{"formula": "Hf2SnS2Se4", "sg": "#156", "case": "uniaxial [11-20] strain of -2%", "xc": "DD-r2SCANH+SOC", "theoretical direct gap Eg,dir [eV]": 1.963}